1. single Br atom interacting with a perfect free-standing graphene monolayer: rev-vdW-DF2 on r2SCAN+rVV10 geometries (remark: r2SCAN+rVV10 missed the one such barrier measured; bonds of the sheet break open; the atom probably desorbs more easily than it passes; partly strain, at r2SCAN+rVV10's lattice constant) permeation barrier across the sheet relative to the landing site 14.06 eV
2. one N atom on free-standing graphene with a six-atom hole (one ring) whose 6 rim atoms are replaced by O: r2SCAN+rVV10 (remark: r2SCAN+rVV10 missed the one such barrier measured; bonds of the sheet break open; only between two bound sites, not for getting free; leaving the opening costs more) permeation barrier across the sheet relative to the landing site 0.44 eV, energy barrier for crossing the sheet from the most stable site 1.46 eV
3. single Sc atom on freestanding pristine monolayer 1T-HfSe2: RPBE on r2SCAN+rVV10 geometries (remark: not checked against measurements) through-sheet diffusion barrier from where the atom lands 2.32 eV
4. one Cs atom on free-standing monolayer 1T-PtS2 with two S vacancies, one in each face and as close as they can be: RPBE on r2SCAN+rVV10 geometries (remark: not checked against measurements; the empty opening is metastable) through-sheet diffusion barrier from where the atom lands 5.08 eV